Within r2SCAN, O at the coincidence interface of Ru(0001) with bcc Ta(110) (solute coverage 1 atom per 0.76 nm², 6:5 coincidence cell, 19.5° rotation, Ta strained 0.2% and -1.8%) (remark: not checked against measurements; an idealized interface, with no sites tried inside the Ta; the conductor would break within itself first) is found to have an interstitial-solute segregation energy to the Ru fracture surface from bulk ruthenium (negative for favorable segregation) of -4.25 eV.
carbon at the coincidence-lattice interface between the (0001) face of Ru and the (001) face of TiN (solute coverage 1 atom per 1.01 nm², 16:11 coincidence cell, 4.3° rotation, TiN strained 3.1% and -0.2%) was studied in r2SCAN (remark: not checked against measurements; an idealized interface, with no sites tried inside the TiN), where its interstitial-solute segregation energy to the Ru fracture surface from bulk ruthenium (negative for favorable segregation) equals -1.77 eV.